DFT results

KTaO3 (potassium tantalate) (C2/m, No. 12)
functional: hybrid DFT (HSE06)
calculated maximum gap around the Fermi energy: 5.727 eV
calculated electronic gap between occupied and empty levels: 5.727 eV
expt.: KTaO3 (perovskite): band gap 3.5 eV (indirect)

In2Sb2Se3Te3 (P1, No. 1), free-standing 2D crystal, 1-layer
functional: DFT (LDA)
density of states within about 0.2 eV of the Fermi energy: 0.364 states/eV per atom

ordered PdGe0.5Si0.5 (100) surface (P21, No. 4), 14.8 Å thick layer
functional: DFT (PBEsol)
density of states within about 0.2 eV of the Fermi energy: 0.349 states/eV per atom

Pd2NiAu (11-20) surface (R-3m, No. 166), 5.5 Å thick layer
functional: DFT (PBEsol)
work function φ: 5.0 eV

ordered Hf0.5Ti0.5N (10-10) surface (P-3m1, No. 164), 8.9 Å thick layer
functional: DFT (LDA)
density of states within about 0.2 eV of the Fermi energy: 0.390 states/eV per atom

Ruddlesden–Popper Sr3Ti2O7, Br_O center (site 2 of 3), substituted fraction x = 1/14
functional: DFT (PBEsol)
substitution energy E_sub: 3.4 eV

Fr2NbSeBr5 (I4mm), neutral He interstitial, 36-atom cell
functional: DFT (r2SCAN)
calculated maximum gap around the Fermi energy: 1.589 eV
calculated electronic gap between occupied and empty levels: 1.589 eV

K4InBr2Cl3 (C2/m)
functional: SCAN+rVV10
remark: doubtful: it includes the strain energy of another functional's geometry
energy of mixing ΔE_mix (reference states: K4InBr5 and K4InCl5, both in space group I4/m): 6.540 meV per atom

Si2C (disilicon carbide) (I-4m2, No. 119)
functional: DFT (PBEsol)
density of states within about 0.4 eV of the Fermi energy: 0.208 states/eV per atom

PtCu (I41/amd), (001) surface, 3.8 Å film
functional: TM
density of states within about 0.2 eV of the Fermi energy: 1.151 states/eV per atom

Nb4SiC2 (Cmcm, No. 63), neutral V_Nb center (16-fold site), 42-site supercell
functional: DFT (r2SCAN)
density of states within about 0.4 eV of the Fermi energy: 0.379 states/eV per atom

Sr2CeO4 (Pbam), (010) surface, 10.3 Å film
functional: HISS+SOC
E_vac − E_CBM: 1.0 eV

AgNi2GaF8 (Cmmm, No. 65), neutral V_F center (4-fold site), 24-site supercell
functional: hybrid DFT (HSE06)
calculated maximum gap around the Fermi energy: 1.688 eV
calculated electronic gap between occupied and empty levels: 1.688 eV
net spin magnetic moment per cell: 7 μ_B
highest spin moment of any atom: 1.804 μ_B

RuCoNiAl, thin (100)-oriented layer, approximately 7 Å thick
functional: HSE12s
calculated E_gap: 0.0 eV

W2MoSiC4 (P3m1), neutral Si-on-Mo antisite, 32-atom cell, from the pure elements
functional: hybrid DFT (HSE06)
remark: doubtful: it includes the strain energy of another functional's geometry
formation enthalpy: -0.4 eV

ZrRh5P (P4/mmm, No. 123), neutral H_i center, 28-site supercell
functional: SG4
density of states within about 0.4 eV of the Fermi energy: 0.663 states/eV per atom

WMoC (P-3m1, No. 164)
functional: r²SCAN+SOC
calculated E_gap: 0.0 eV

Ga3Al5P2As6 (R3m, No. 160), In_Al center (site 4 of 5), substituted fraction x = 1/15
functional: hybrid DFT (HSE06)
remark: doubtful: it includes the strain energy of another functional's geometry
substitution energy E_sub: 0.7 eV

Na2Ge3P3 (P-1, No. 2), Ba_Na center (12-fold site), substituted fraction x = 1/8
functional: hybrid DFT (HSE06)
substitution energy E_sub: -0.3 eV

CsKLi2TiSe4 (P2, No. 3)
functional: DFT (r2SCAN)
strong-absorption edge at α = 10 × 10⁴ cm⁻¹: 2.807 eV
R(589 nm): 17.15 %
refractive index at 589 nm: 2.414
optical constant k at λ = 589 nm: 0.000
refractive index at 193 nm: 2.016
optical constant k at λ = 193 nm: 0.965

TaAs2 (tantalum diarsenide) (C2/m, No. 12), (010) face, 5.1 Å thick layer
functional: DFT (PBEsol)
work function φ: 4.6 eV

Sr2Ni5PdSn (Cm)
functional: PET-OMat-S (machine-learned potential)
atomic volume: 18 Å³ per atom

Ta3WCu4Al4 (Cm), Ti substituting for Ta (next to 7 Al, 5 Cu, 1 Ta and 3 W), 1 in 9
functional: MACE-MPA-0 (machine-learned potential)
substitution energy E_sub: 0.0 eV

Ba2TaAs3, (100) film, about 13 Å thick (on the ordered crystal's own axes)
functional: DFT (PBEsol)
calculated E_gap: 0.0 eV